First-principles data

Compound & Symmetry & Theory & Remark & Result \\
\hline
Rb-K-Au-Bi compound Rb2KAu3Bi2 & R-3m & PET-OMat-S (machine-learned potential) & - & elastic constant C11 20.15 GPa; elastic constant C12 5.96 GPa; elastic constant C13 11.73 GPa; elastic constant C33 36.03 GPa; elastic constant C44 6.45 GPa \\
TcAuF6 (technetium gold fluoride) & R-3 & PET-MAD-S 1.6 (machine-learned potential) & - & elastic constant C11 31.13 GPa; elastic constant C12 29.89 GPa; elastic constant C13 19.79 GPa; elastic constant C33 22.83 GPa; elastic constant C44 -14.45 GPa \\
SrPdO3 & P63/mmc & PET-MAD-S 1.6 (machine-learned potential) & doubtful: the cell is unstable against strain in DFT & elastic constant C11 163.0 GPa; elastic constant C12 54.53 GPa; elastic constant C13 42.33 GPa; elastic constant C33 286.6 GPa; elastic constant C44 -28.48 GPa \\
PbCdSe2 (lead cadmium selenide) & P3m1 & DFT (PBEsol) & - & elastic constant C11 46.12 GPa; elastic constant C12 28.16 GPa; elastic constant C13 29.52 GPa; elastic constant C33 58.22 GPa; elastic constant C44 -28.24 GPa \\
Rh2CoAs (rhodium cobalt arsenide) & I4/mmm & DFT (r2SCAN) & doubtful: the cell is unstable against strain in DFT & elastic constant C11 20.31 GPa; elastic constant C12 415.2 GPa; elastic constant C13 172.1 GPa; elastic constant C33 302.7 GPa; elastic constant C44 75.73 GPa \\
MnAg2Sn & Fm-3m & PET-OMat-S (machine-learned potential) & - & elastic constant C11 72.25 GPa; elastic constant C12 88.69 GPa; elastic constant C44 36.05 GPa \\
Zn-Co-Sn compound Zn2CoSn & P6_3/mmc & SevenNet-l3i5 (machine-learned potential) & - & elastic constant C11 112.5 GPa; elastic constant C12 140.6 GPa; elastic constant C13 79.07 GPa; elastic constant C33 173.7 GPa; elastic constant C44 11.66 GPa \\
SrMgPt4Sn2 & R-3m & SevenNet-l3i5 (machine-learned potential) & - & elastic constant C11 133.2 GPa; elastic constant C12 115.3 GPa; elastic constant C13 52.64 GPa; elastic constant C33 88.11 GPa; elastic constant C44 17.45 GPa \\
ZnIn2GeO6 & P-3m1 & rev-vdW-DF2 & doubtful: the cell is unstable against strain in DFT & elastic constant C11 156.8 GPa; elastic constant C12 104.3 GPa; elastic constant C13 53.13 GPa; elastic constant C33 70.43 GPa; elastic constant C44 -8.44 GPa \\
LaNbS4 (lanthanum niobium sulfide) & I4_1/a & DFT (PBEsol) & doubtful: the cell is unstable against strain in DFT & elastic constant C11 91.54 GPa; elastic constant C12 55.38 GPa; elastic constant C13 45.85 GPa; elastic constant C33 77.60 GPa; elastic constant C44 10.69 GPa \\
Mn2SbN & P-6m2 & SevenNet-0 (machine-learned potential) & not the ground state & elastic constant C11 129.7 GPa; elastic constant C12 108.7 GPa; elastic constant C13 61.73 GPa; elastic constant C33 184.2 GPa; elastic constant C44 -0.27 GPa \\
SrZnO2 (strontium zinc oxide) & R-3m & rigid-ion Morse (force field) & doubtful: it relaxed to a cell whose proportions differ from the given one's by over 8% & elastic constant C11 54.09 GPa; elastic constant C12 22.19 GPa; elastic constant C13 34.89 GPa; elastic constant C33 205.2 GPa; elastic constant C44 -36.31 GPa \\
RhPtAgAl & F-43m & DFT (PBEsol) & doubtful: the cell is unstable against strain in DFT & elastic constant C11 162.3 GPa; elastic constant C12 210.3 GPa; elastic constant C44 47.09 GPa \\
Ti2Ni6B & Fm-3m & PET-OMat-S (machine-learned potential) & - & elastic constant C11 243.9 GPa; elastic constant C12 153.1 GPa; elastic constant C44 -32.78 GPa \\
Ca-Cr-In compound CaCr2In4 & I4/mmm & PET-OMat-S (machine-learned potential) & not the ground state & elastic constant C11 64.98 GPa; elastic constant C12 93.77 GPa; elastic constant C13 33.00 GPa; elastic constant C33 157.1 GPa; elastic constant C44 37.16 GPa \\
Hf3ScSb2 (hafnium scandium antimonide) & P-4m2 & PET-OMat-S (machine-learned potential) & - & elastic constant C11 108.8 GPa; elastic constant C12 73.53 GPa; elastic constant C13 83.19 GPa; elastic constant C33 203.7 GPa; elastic constant C44 -9.76 GPa \\